First-principles data

| Formula | Space group | Case | Theory | Remark | Result |
|---|---|---|---|---|---|
| AuCsTe$_2$Se | C2/c, no. 15 | - | AM05 | - | calculated widest gap near the Fermi level 0.743 eV; calculated gap between filled and empty levels 0.743 eV |
| Ni4InSn6 | I-42m | - | DFT-PBEsol | without LO-TO splitting | highest zone-center phonon 234 cm⁻¹ |
| CaBa$_2$B$_2$Se$_3$S$_3$ | P1, no. 1 | - | DFT-r2SCAN | doubtful | hole mass (harmonic mean over directions) 0.747 m_e |
| Mn5PtC2 | Immm | - | DFT-r2SCAN | - | density of states within about 0.4 eV of the Fermi level 0.578 states/eV per atom; spin polarisation near the Fermi level -17.71 %; largest spin moment on one atom 3.618 μB |
| Fe4IrAl5 | - | (110) film, about 8 Å thick, with In for the outermost Al | DFT-PBEsol | - | magnetic moment 0.75 μB per atom |
| (1 0 0) Ag$_5$Pd$_2$La$_4$ surface | P2/m, no. 10 | 22.1 Å film | HISS | - | work function 3.43 eV |
| Zn5Te2SSe2 | P1 | P substituting for Te (site 2 of 2), 25% P | DFT-r2SCAN | - | lattice constant a 5.729 Å; lattice constant b 6.976 Å; lattice constant c 7.008 Å; mean distance from the doped site to its 4 nearest neighbours 2.318 Å; change in volume per atom -3.675 % |
| Mo$_3$NbTa$_2$ | P4/mmm, no. 123 | - | DFT-HSE06 | - | density of states within about 0.2 eV of the Fermi level 0.600 states/eV per atom |
| (1 1 0) AgNiMg$_2$ surface | Fm-3m, no. 225 | 6.7 Å film | DFT-r2SCAN | - | mean distance to the nearest neighbour 2.664 Å; distance between the film's outermost nuclei 4.617 Å; shortest distance between two atoms 2.548 Å |
| Bi$_2$Lu$_2$Cs$_2$S | I4/mmm, no. 139 | neutral cesium monovacancy, 35-atom cell | DFT-r2SCAN | - | mean outward shift of the defect site's first shell of neighbours -0.030 Å; largest shift of a host atom 0.120 Å |
| HfS$_2$Cl$_2$ | - | two-dimensional structure | DFT-HSE06 | - | lattice constant a 6.399 Å; lattice constant b 11.75 Å; height between the outermost atoms 3.939 Å |
| Sn$_3$TiS$_8$ | P2/m, no. 10 | two-dimensional structure, 2 layers | DFT (LDA) | - | calculated smallest direct gap 0.833 eV |
| Al$_2$LiSc$_2$ | P4/mbm, no. 127 | - | HSE12s | - | volume 20.3 Å³ per atom |
| (1 0 1) Sc$_4$La$_2$Ge$_3$O$_2$ surface | I4/mmm, no. 139 | 12.6 Å film | r2SCAN+rVV10 | - | density of states within about 0.2 eV of the Fermi level 0.627 states/eV per atom |
| SnTiCd$_2$Cu$_4$Se$_4$Te$_4$ | Amm2, no. 38 | - | OFR2 | doubtful: it includes the strain energy of another functional's geometry | energy of mixing from Cu2CdSnSe2Te2 and Cu2CdTiSe2Te2 in the Fmm2 structure 2.327 meV/atom |
| (1 0 0) Zn$_6$S$_5$Te surface | C2, no. 5 | 5.8 Å film | PET-OMAD-S (machine-learned potential) | - | surface energy 0.52 J/m² |
| YSc4CuS8 | R3m | neutral Sc vacancy (4-fold site), 28-atom cell, from the pure elements | PET-OMat-S (machine-learned potential) | - | formation energy 6.67 eV |
| CoBr2 | P-3m1 | sheet, 2 layers | r2SCAN+rVV10 | - | magnetic moment 1.00 μB per atom |
| La2ScAlO6 | P21/c | Lu substituting for Sc, 1 in 4 | r2SCAN+D3(BJ)-ATM | - | calculated widest gap near the Fermi level 4.715 eV; calculated gap between filled and empty levels 4.715 eV |
| (1 0 1) MoW$_5$ surface | P4/mmm, no. 123 | 12.0 Å film | DFT-PBEsol | - | work function 4.16 eV |
| (1 0 0) AlVO$_3$ surface | P2$_1$/m, no. 11 | 14.7 Å film | PBEsol+U | not the ground state; doubtful: it includes the strain energy of another functional's geometry | surface energy 1.81 J/m² |
| SnCdCs$_2$Cl$_6$ | Fm-3m, no. 225 | bromine incorporated on the chlorine sublattice, 1 in 18 | DFT-r2SCAN | - | calculated widest gap near the Fermi level 2.106 eV; calculated gap between filled and empty levels 2.106 eV |
| Pt$_3$CoZr$_2$Si$_4$ | P-4m2, no. 115 | - | DFT-r2SCAN | doubtful | largest spin moment on one atom 0.528 μB |
| vacancy-ordered double perovskite Rb2ZrCl6 | Fm-3m | (111) surface, 11.7 Å film | DFT-HSE06 | - | ionization energy 7.89 eV |